r²SCAN gives CdS (space group F-43m, No. 216) (in shear on (111) along [11-2], other stresses relaxed) a lowest phonon frequency (over a small supercell's wavevectors without the translations, negative if imaginary, at 42% shear strain) of 0.90 THz. r²SCAN gives ZrAl3 (space group I4/mmm) (D023 structure, in shear on (001) along [010], other stresses relaxed) a lowest phonon frequency (over a small supercell's wavevectors without the translations, negative if imaginary, at 23.4% shear strain) of 1.86 THz. r²SCAN predicts that PtAl2 (space group Fm-3m) (fluorite-type structure, in tension along [110], other stresses relaxed) (remark: past the first instability in r2SCAN) has a lowest phonon frequency (over a small supercell's wavevectors without the translations, negative if imaginary, at 17.5% tensile strain) of -0.58 THz. r²SCAN predicts that GaSb (space group F-43m, No. 216) (in shear on (111) along [11-2], other stresses relaxed) has a lowest phonon frequency (over a small supercell's wavevectors without the translations, negative if imaginary, at 24.5% shear strain) of 1.32 THz. r²SCAN predicts that Be (space group P63/mmc, No. 194) (in shear on (0001) along [2-1-10], other stresses relaxed) has a lowest phonon frequency (over a small supercell's wavevectors without the translations, negative if imaginary, at 15.8% shear strain) of 8.92 THz. r²SCAN predicts that BN (space group P63mc) (wurtzite structure, in tension along [0001], other stresses relaxed) has a lowest phonon frequency (over a small supercell's wavevectors without the translations, negative if imaginary, at 7.5% tensile strain) of 9.71 THz. r²SCAN predicts that InP (space group P63mc) (wurtzite structure, in shear on (0001) along [2-1-10], other stresses relaxed) has a lowest phonon frequency (over a small supercell's wavevectors without the translations, negative if imaginary, at 28% shear strain) of 0.95 THz.